Calculated properties

r2SCAN+rVV10 predicts that orthorhombic CrSbO4 (chromium antimonate) (Cmmm, No. 65) has a density of 6.15 g/cm³, an energy above competing phases of 10 meV/atom and a cohesive energy of 5.00 eV/atom.
r2SCAN+D4 predicts that rhombohedral BiI3Li4Se2 (R3m, No. 160) has a magnetic moment of 0.00 μB per atom.